| Crystal | Symmetry | Functional | Remark | Formation energy from the elements [eV per atom] |
|---|---|---|---|---|
| RaSnCl6 | R-3 | hybrid DFT (HSE06) | - | -1.62 |
| K<sub>2</sub>MnCl<sub>4</sub>Br<sub>2</sub> | I4/mmm | DFT (r2SCAN) | doubtful: it includes the strain energy of another functional's geometry | -1.62 |
| CoP<sub>2</sub>O<sub>6</sub> (cobalt metaphosphate) | P-31m | DFT (r2SCAN) | not the ground state | -1.98 |
| Mo<sub>2</sub>Ir<sub>3</sub>Co<sub>3</sub> | P-6m2 | PET-OMat-S (machine-learned potential) | - | -0.20 |
| BeTe (beryllium telluride) | P4<sub>2</sub>/mnm | AM05 | doubtful: it includes the strain energy of another functional's geometry | -0.26 |
| TiNi<sub>2</sub>Al<sub>5</sub> | I4/mmm | hybrid DFT (HSE06) | - | -0.62 |
| CsKZn<sub>2</sub>As<sub>2</sub> | P-3m1 | PBEsol+D3 | - | -0.43 |
| Mn<sub>2</sub>CoSi | F-43m | DFT (r2SCAN) | - | -0.20 |